Simulation summary

According to DFT (r2SCAN), orthorhombic Os3As2P4 [Pmn21] has a crystal density of 10.04 g cm⁻³, an E_compound − E_competing phases of 6 meV/atom and a cohesive energy of 5.34 eV/atom.
According to DFT (r2SCAN), TiNiSi [R3m] has an E_form of -0.81 eV/atom.
At the DFT (r2SCAN) level, LiMo3Se3 [P-3] shows a net spin moment of 0.00 μ_B/atom.
At the DFT (r2SCAN) level, monoclinic La4N2Se3 [C2/c] shows an atomic volume of 25.6 A^3/atom.
According to DFT (PBE), tetragonal cesium telluride [P42/mnm] (spin-unpolarized) has a calculated Eg (direct) of 1.26 eV. When Cs2Te (Pnma) is measured, the band gap is 3.3 eV.
According to DFT (r2SCAN), monoclinic Zr6O [C2/m] has an E_form of -0.80 eV/atom.
According to DFT (r2SCAN), TaFe2 [Fd-3m] has a maximum local magnetic moment of 2.39 Bohr magnetons, a spontaneous magnetization of 1.20 T, a magnitude of the spin polarization at the Fermi level of 41 % and an energy of the lowest non-ferromagnetic order relative to the ferromagnetic state of 35 meV per magnetic atom.
At the hybrid DFT (HSE06) level, cubic potassium hexabromoselenate [Fm-3m] shows a calculated Eg (direct) of 2.70 eV.
According to PBE+U, monoclinic VBiO3 [Cc] (remark: the magnetic order is undecided) has a maximum local magnetic moment of 1.52 Bohr magnetons, a spontaneous magnetization of 0.36 T and an energy of the lowest non-ferromagnetic order relative to the ferromagnetic state of 0.0 meV per magnetic atom.
At the DFT (r2SCAN) level, rhombohedral BaFeC2O6 [R-3] shows an atomic volume of 12.4 A^3/atom.
According to DFT (r2SCAN), monoclinic Zr2Np3Si4 [P21/c] has a crystal density of 8.65 g cm⁻³, an E_compound − E_competing phases of 1 meV/atom, a cohesive energy of 5.50 eV/atom and a density of states at the Fermi level of 0.69 per eV per atom.
According to DD-r²SCANH with spin-orbit coupling, orthorhombic WKSbO6 [Ima2] has a DD-r²SCANH direct–fundamental gap difference Eg,dir − Eg of 0.09 eV.
At the r²SCAN+U level, CsHgCoF6 [I-4m2] shows an atomic volume of 17.3 A^3/atom.
At the DFT (r2SCAN) level, Ba2UTiO6 [Fm-3m] shows a crystal density of 7.35 g cm⁻³, an E_compound − E_competing phases of 1 meV/atom, a cohesive energy of 6.54 eV/atom and a density of states at the Fermi level of 0.24 per eV per atom.
According to r²SCAN+rVV10, monoclinic Ca2BC3N3 [Cm] has a net spin moment of 0.00 μ_B/atom.
According to DFT (r2SCAN), rhombohedral BiRbS2 [R-3m] has an E_form of -0.91 eV/atom.
At the DFT (r2SCAN) level, tetragonal TlPd5Sb [P4/mmm] shows an E_form of -0.37 eV/atom.
According to r²SCAN+rVV10, MoKrI3 [P-6m2] has an E_form of -0.32 eV/atom.
At the r²SCAN+D4 level, triclinic PaXeF9 [P-1] shows an atomic volume of 15.9 A^3/atom.
At the DFT (PBE) level, tetragonal Zn2AuPt [I4/mmm] shows a K0 of 147 GPa.
According to r²SCAN+rVV10, orthorhombic TaNS [Pmmn] has a calculated electronic band gap of 1.11 eV.
At the r²SCAN+rVV10 level, RbTaF6 [R-3] shows an atomic volume of 15.4 A^3/atom.
According to DFT (r2SCAN), monoclinic Sc2PdO2S2 [C2/m] has an atomic volume of 14.8 A^3/atom.
At the DFT (r2SCAN) level, orthorhombic Ba2SiH [Pmn21] shows a net spin moment of 0.00 μ_B/atom.